DFT results

optB88-vdW//r2SCAN+rVV10 run on Si(100)-(2×1) with Cl-Si-Si-Cl surface dimers (one Cl per dimer atom), reaction Hf(MeCp)2Me(OMe) → HfC13H17O(Cl)* + CH3* (in which the surface's Si-Cl bond parts, with what it took from the surface in brackets; Hf(MeCp)2Me(OMe) = methoxo(methyl)bis(methylcyclopentadienyl)hafnium), 1.18 nm² cell (remark: not checked against measurements; a product has no bond to the surface, and might desorb) finished: energy of the adsorbed products relative to the separated reactants = -1.97 eV
transition-state theory on HSE06-D3(BJ)//r2SCAN+rVV10 run on a-HfO2 with a surface OH coverage of 6.7 per nm², MoOCl4 adsorbed, 1.19 nm² cell, gas at 10 Pa (remark: not checked against measurements; includes a rearrangement of the surface; one patch of a glass that a learned potential made) finished: lg θeq for molecular adsorption at 250 °C, with no reactions considered = 0.0
r2SCAN+rVV10 run on bare tungsten(110), reaction [C3H5O]* + MoCl5 → Cl* + [C3H5O]MoCl4 at a full inhibitor layer of acetone (bound by acetone → C3H5O* + ½ H2; 4.7 per nm²), 1.48 nm² cell finished: r‡(Mo–O) for the reacting atoms = 3.02 angstrom, r‡(Mo–Cl) for the reacting atoms = 2.73 angstrom, r‡(Cl–W) for the reacting atoms = 3.66 angstrom
r2SCAN+rVV10 run on wurtzite CoO(0001) with 5.7 bridging OH per nm² (a model of cobalt's native oxide), carrying the product of Mo(CO)6 → Mo(CO)5* + CO, reaction Mo(CO)5* + H2 → Mo(CO)4(H2)* + CO, 1.40 nm² cell finished: Mo-H distance of the bond formed in the reaction, in the product geometry = 2.02 angstrom
transition-state theory on rev-vdW-DF2//r2SCAN+rVV10 run on bare NiSi(010), in the setting Pnma, whose b is the shortest axis, reaction MoO2Cl2 → MoO2Cl* + Cl*, 1.13 nm² cell, gas at 10 Pa (remark: this method missed its lab check on sticking probabilities; a higher saddle may lie on the way; its electronic state is in doubt; the path was followed in a higher electronic state; the saddle may be that of another motion; the slab has a lower form) finished: base-10 logarithm of the reverse rate coefficient in s⁻¹ at 250 °C = -1.1
transition-state theory on rev-vdW-DF2//r2SCAN+rVV10 run on bare ruthenium(0001), bis(ethylcyclopentadienyl)ruthenium adsorbed on a full inhibitor layer of butyl(dimethylamino)dimethylsilane (bound by SiMe2(nBu)(NMe2) → SiC8H20N* + ½ H2; 1.9 per nm²), 1.57 nm² cell, gas at 10 Pa (remark: not checked against measurements; with estimated vibrations) finished: lg θeq for molecular adsorption at 250 °C, with no reactions considered = -8.9
rev-vdW-DF2//r2SCAN+rVV10 run on amorphous MoO3 with 4.1 OH per nm² (a model of molybdenum's native oxide), carrying the product of O-H* + MoO2Br2 → O-MoO2Br* + HBr, reaction MoO2Br* + H2 → MoHOBr(OH)*, 1.46 nm² cell (remark: not checked against measurements; from a constrained structure, not a true saddle; one patch of a glass that a learned potential made; the precursor's own reaction is doubtful; the reference surface relaxed to a lower form) finished: ETS relative to the separated reactants = 1.79 eV
transition-state theory on r2SCAN+rVV10 run on bare TiN(100) surface, tricarbonyl(cycloheptatriene)molybdenum adsorbed on a full inhibitor layer of 3-hexyne (bound by hexyne → C6H9* + ½ H2; 2.8 per nm²), 1.78 nm² cell (remark: not checked against measurements; with estimated vibrations) finished: Arrhenius E_des for intact molecular desorption at 250 °C = 0.56 eV, log10 of the pre-exponential factor for molecular desorption in s⁻¹ at 250 °C = 17.9, 150 °C rate constant for desorption as the intact molecule, as log10(k/s⁻¹) = 11.2, 250 °C rate constant for desorption as the intact molecule, as log10(k/s⁻¹) = 12.5
rev-vdW-DF2//r2SCAN+rVV10 run on bare Co(0001), reaction C4H10O3P* + H2 → BuPO3H2 + H* at a full inhibitor layer of butylphosphonic acid (bound by BuPO3H2 → PC4H10O3* + ½ H2; 5.4 per nm²), 1.47 nm² cell (remark: r2SCAN+rVV10 missed its lab check on layers' densities and losses) finished: ETS relative to the separated reactants = 0.88 eV, largest step barrier relative to a minimum on the path = 0.71 eV, energy of the adsorbed products relative to the separated reactants = 0.28 eV, ΔE_rxn (separated reactants → separated products) = 1.23 eV, reaction energy for desorption of the gaseous product = 0.95 eV
r2SCAN+rVV10 run on clean distorted cubic-phase TaN(100), reaction Ru(acac)3 → C15H20O6Ru* + H* (by C-H scission, on the surface's metal atoms; Ru(acac)3 = tris(acetylacetonato)ruthenium), 1.54 nm² cell (remark: this method missed its lab check on barriers; crowded by its periodic images; the adsorbed molecule has a nearly broken bond; the ideal slab's distortion is peculiar to this cell) finished: ETS − EIS, with the adsorbed state as initial state (IS) = 0.88 eV
transition-state theory on optB88-vdW//r2SCAN+rVV10 run on α-cristobalite SiO2(101) at a coverage of 4.9 Cl nm⁻², reaction MoOCl4 → MoOCl4(Cl)* (in which the surface's Si-Cl bond parts, with what it took from the surface in brackets), 1.63 nm² cell, gas at 10 Pa (remark: r2SCAN+rVV10 missed its lab check on sticking probabilities; the product can fall back, so it assumes a further step that takes 1 s) finished: log10 of the net rate per site in s⁻¹ at 150 °C, ignoring competing reactions = -11.3, log10 of the net rate per site in s⁻¹ at 250 °C, ignoring competing reactions = -10.8, log10 of the net rate per site in s⁻¹ at 350 °C, ignoring competing reactions = -11.3, log10 of the net rate per site in s⁻¹ at 450 °C, ignoring competing reactions = -11.6
rev-vdW-DF2//r2SCAN+rVV10 run on bare copper(111), reaction HfCp(NMe2)3 → C11H22HfN3* + H* (by C-H scission; HfCp(NMe2)3 = (cyclopentadienyl)tris(dimethylamido)hafnium) at a full inhibitor layer of thiophene (bound by thiophene → C4H3S* + ½ H2; 4.7 per nm²), 1.48 nm² cell (remark: not checked against measurements; a product has no bond to the surface, and might desorb) finished: energy of the adsorbed products relative to the separated reactants = 0.84 eV
transition-state theory on rev-vdW-DF2//r2SCAN+rVV10 run on amorphous RuO2 film on Ru(0001) bearing 3.8 OH/nm² (model of the native oxide on Ru), tetrakis(ethylmethylamido)hafnium adsorbed, 1.57 nm² cell (remark: not checked against measurements; a lower, reacted state exists; includes a change of the surface's moments; includes a rearrangement of the surface; its electronic state is in doubt; one patch of a glass that a learned potential made) finished: Arrhenius E_des for intact molecular desorption at 250 °C = 1.93 eV, 150 °C rate constant for desorption as the intact molecule, as log10(k/s⁻¹) = -0.7, 250 °C rate constant for desorption as the intact molecule, as log10(k/s⁻¹) = 3.7, 350 °C rate constant for desorption as the intact molecule, as log10(k/s⁻¹) = 6.6, 450 °C rate constant for desorption as the intact molecule, as log10(k/s⁻¹) = 8.8
transition-state theory on rev-vdW-DF2//r2SCAN+rVV10 run on bare molybdenum(110), reaction [O]* + Mo(cht)(CO)3 → [O]Mo(cht)(CO)2* + CO (Mo(cht)(CO)3 = tricarbonyl(cycloheptatriene)molybdenum) at a full inhibitor layer of acetic acid (bound by AcOH → C2H3O* + O* + ½ H2; 3.9 per nm²), 1.54 nm² cell, gas at 10 Pa (remark: not checked against measurements; from a constrained structure, not a true saddle; with estimated vibrations) finished: Arrhenius activation energy of the reaction from the adsorbed state at 250 °C = 1.18 eV, log k (base 10, k in s⁻¹) for the surface reaction from the adsorbed state at 250 °C = -1.7, base-10 logarithm of the reactive sticking coefficient, 250 °C = -14.7
transition-state theory on rev-vdW-DF2//r2SCAN+rVV10 run on amorphous Al2O3 with 7.2 OH per nm², reaction O-H* + ZnEt2 → O-ZnEt* + C2H6 (ZnEt2 = diethylzinc) at a full inhibitor layer of (dimethylamino)trimethylsilane (bound by SiMe3(NMe2) + H* → SiC3H9* + C2H7N; 2.7 per nm²), 1.11 nm² cell, gas at 10 Pa (remark: not checked against measurements; one patch of a glass that a learned potential made; the slab has a lower form; with estimated vibrations) finished: log10 of the net rate per site in s⁻¹ at 150 °C, ignoring competing reactions = -2.5, log10 of the net rate per site in s⁻¹ at 250 °C, ignoring competing reactions = -2.2, log10 of the net rate per site in s⁻¹ at 350 °C, ignoring competing reactions = -2.0
transition-state theory on r2SCAN+rVV10 run on β-Si3N4(0001) with 6.0 OH and 6.0 NH per nm², carrying the product of O-H* + Ru(PhEt)(Et-chd) → O-Ru(PhEt)(Et-chd·H)*, reaction Ru(PhEt)(Et-chd·H)* + H2 → RuH(PhEt)* + Et-chd·H2, 1.50 nm² cell, gas at 10 Pa (remark: not checked against measurements; a lower path may exist; the slab has a lower form) finished: log10 of the net rate per site in s⁻¹ at 150 °C, ignoring competing reactions = -6.2, log10 of the net rate per site in s⁻¹ at 250 °C, ignoring competing reactions = -4.5, log10 of the net rate per site in s⁻¹ at 350 °C, ignoring competing reactions = -3.3, log10 of the net rate per site in s⁻¹ at 450 °C, ignoring competing reactions = -2.4